{"compound": "AgNi₄Sn", "space_group": "F-43m", "method": "r2SCAN meta-GGA", "bulk modulus K [GPa]": 163}
{"compound": "monoclinic zirconia", "system": "sheared by +6.75% between the [100] and [010] axes", "method": "HSE06 hybrid DFT", "mean nearest-neighbor separation [Å]": 2.071, "shortest Zr–neighbor distance in the first coordination shell [Å]": 2.001, "maximum first-shell Zr–neighbour separation r_max [Å]": 2.333}
{"compound": "BeZn₃Cd₆S₂Te₈", "space_group": "P1", "method": "DFT (PBEsol)", "hole effective mass (harmonic mean over directions) [m_0]": 0.417}
{"compound": "SiSn", "space_group": "P3m1", "system": "-2.25% biaxial strain in the (0001) plane, other dimensions held", "method": "B1WC", "computed direct band gap [eV]": 1.502}